Computed values

When a 2D form of GaS (gallium monosulfide) (R$\bar{3}$m, rhombohedral) (layer number N = 1) is calculated with PBE+D3(BJ), the nearest-neighbor distance averaged over all atoms is 2.346 Å, the thickness t measured between outermost atomic centres is 4.628 Å and the unit-cell parameter a is 3.597 Å.
We ran GGA-PBE on a (1 0 0)-oriented MoCoSi surface (Pnma, orthorhombic) (9.1 Å thick film) and found that its nearest-neighbor distance averaged over all atoms is 2.347 Å, its slab thickness between the outermost nuclei is 8.724 Å and its shortest interatomic distance d$_{min}$ is 2.222 Å.
We ran r²SCAN on the (11-20) surface of Sn3SSeTe (P3m1) (6.4 Å film) and found that its nearest-neighbor distance averaged over all atoms is 2.669 Å, its slab thickness between the outermost nuclei is 4.442 Å and its shortest interatomic distance d$_{min}$ is 2.415 Å.
When a (0 0 1)-oriented beta-antimony dioxide surface (C2/c, monoclinic) (9.1 Å thick film) is calculated with r²SCAN, the nearest-neighbor distance averaged over all atoms is 2.000 Å, the slab thickness between the outermost nuclei is 8.208 Å and the shortest interatomic distance d$_{min}$ is 1.947 Å.
When a (0 1 0)-oriented Na$_3$AlGeSe surface (Ima2, orthorhombic) (20.6 Å thick film) is calculated with GGA-PBEsol, the nearest-neighbor distance averaged over all atoms is 2.751 Å, the slab thickness between the outermost nuclei is 18.89 Å and the shortest interatomic distance d$_{min}$ is 2.504 Å.
We ran GGA-PBE on a (10$\bar{1}$0)-oriented ZrRe$_2$ surface (P6$_3$/mmc, hexagonal) (9.2 Å thick film) and found that its nearest-neighbor distance averaged over all atoms is 2.708 Å, its slab thickness between the outermost nuclei is 7.383 Å and its shortest interatomic distance d$_{min}$ is 2.536 Å.
When a (11$\bar{2}$0)-oriented HfNbN$_2$ surface (P$\bar{3}$m1, trigonal) (4.5 Å thick film) is calculated with DFT-LDA, the nearest-neighbor distance averaged over all atoms is 2.037 Å, the slab thickness between the outermost nuclei is 2.931 Å and the shortest interatomic distance d$_{min}$ is 1.970 Å.
When a (100)-oriented slab of Fe$_2$Ni$_3$ (thickness ≈ 7 Å, indexed as {211} in the underlying cubic cell, Pd substituted for the outermost Ni) is calculated with GGA-PBE, the nearest-neighbor distance averaged over all atoms is 2.471 Å, the thickness t measured between outermost atomic centres is 6.759 Å and the substituent–host nearest-neighbor distance in the film is 2.601 Å.
When a 2D form of BiSbTe$_3$ (P2$_1$/m, monoclinic) (2 ML) is calculated with PBE+D3(BJ), the nearest-neighbor distance averaged over all atoms is 3.030 Å, the thickness t measured between outermost atomic centres is 17.58 Å and the mean layer spacing is 10.11 Å.
We ran GGA-PBEsol on a (1 0 0)-oriented WGeSi surface (Cmcm, orthorhombic) (6.9 Å thick film) and found that its nearest-neighbor distance averaged over all atoms is 2.541 Å, its slab thickness between the outermost nuclei is 4.998 Å and its shortest interatomic distance d$_{min}$ is 2.499 Å.
We ran GGA-PBEsol on a (1 1 0)-oriented surface of Rh (elemental rhodium) (Fm$\bar{3}$m, cubic) (5.3 Å thick film) and found that its nearest-neighbor distance averaged over all atoms is 2.584 Å, its slab thickness between the outermost nuclei is 3.754 Å and its shortest interatomic distance d$_{min}$ is 2.584 Å.
When the (10-10) surface of Nb2AlC MAX phase (P63/mmc) (8.1 Å film) is calculated with GGA-PBE, the nearest-neighbor distance averaged over all atoms is 2.297 Å, the slab thickness between the outermost nuclei is 6.945 Å and the shortest interatomic distance d$_{min}$ is 2.137 Å.
We ran PBE+D3(BJ) on a sheet of WSSe (C2/m) (2 layers) and found that its nearest-neighbor distance averaged over all atoms is 2.450 Å, its thickness t measured between outermost atomic centres is 9.701 Å and its mean layer spacing is 6.293 Å.
We ran GGA-PBEsol on the (010) surface of Rb2CaHfSe4 (C2/m) (8.1 Å film) and found that its nearest-neighbor distance averaged over all atoms is 2.795 Å, its slab thickness between the outermost nuclei is 6.716 Å and its shortest interatomic distance d$_{min}$ is 2.490 Å.
When a (1 1 0)-oriented body-centered cubic elemental lithium surface (7.3 Å thick film) is calculated with GGA-PBE, the nearest-neighbor distance averaged over all atoms is 2.891 Å, the slab thickness between the outermost nuclei is 4.650 Å and the shortest interatomic distance d$_{min}$ is 2.891 Å.
We ran GGA-PBE on the (100) surface of TiPtSi2 (Pmn21) (8.1 Å film) and found that its nearest-neighbor distance averaged over all atoms is 2.514 Å, its slab thickness between the outermost nuclei is 6.280 Å and its shortest interatomic distance d$_{min}$ is 2.464 Å.
We ran r²SCAN on a (11$\bar{2}$0)-oriented B$_3$As$_2$Sb surface (P3m1, trigonal) (5.2 Å thick film) and found that its nearest-neighbor distance averaged over all atoms is 2.076 Å, its slab thickness between the outermost nuclei is 4.254 Å and its shortest interatomic distance d$_{min}$ is 2.024 Å.
When a (11$\bar{2}$0)-oriented InAlSbBi surface (R3m, rhombohedral) (4.6 Å thick film) is calculated with GGA-PBE, the nearest-neighbor distance averaged over all atoms is 2.730 Å, the slab thickness between the outermost nuclei is 2.974 Å and the shortest interatomic distance d$_{min}$ is 2.677 Å.
We ran GGA-PBEsol on a (11$\bar{2}$0)-oriented MgHgZn$_2$S$_4$ surface (P3m1, trigonal) (5.9 Å thick film) and found that its nearest-neighbor distance averaged over all atoms is 2.331 Å, its slab thickness between the outermost nuclei is 4.550 Å and its shortest interatomic distance d$_{min}$ is 2.233 Å.
When the (100) surface of Co2NiSi6 (Immm) (3.8 Å film) is calculated with GGA-PBE, the nearest-neighbor distance averaged over all atoms is 2.298 Å, the slab thickness between the outermost nuclei is 2.147 Å and the shortest interatomic distance d$_{min}$ is 2.286 Å.
When a 2D form of alpha-tin(II) oxide (P4/nmm, tetragonal) (4 ML) is calculated with PBE+D3(BJ), the nearest-neighbor distance averaged over all atoms is 2.245 Å, the thickness t measured between outermost atomic centres is 16.71 Å and the mean layer spacing is 4.788 Å.
When a (1 1 1)-oriented fcc copper surface (22.6 Å thick film) is calculated with GGA-PBEsol, the nearest-neighbor distance averaged over all atoms is 2.515 Å, the slab thickness between the outermost nuclei is 20.55 Å and the shortest interatomic distance d$_{min}$ is 2.507 Å.
We ran rVV10 on a sheet of GeBi2Te4 (R3m) (2 layers) and found that its nearest-neighbor distance averaged over all atoms is 3.076 Å, its thickness t measured between outermost atomic centres is 25.74 Å and its mean layer spacing is 14.28 Å.
We ran GGA-PBEsol on a (1 0 0)-oriented HfWO$_4$ surface (P2$_1$, monoclinic) (9.8 Å thick film) and found that its nearest-neighbor distance averaged over all atoms is 2.002 Å, its slab thickness between the outermost nuclei is 9.039 Å and its shortest interatomic distance d$_{min}$ is 1.890 Å.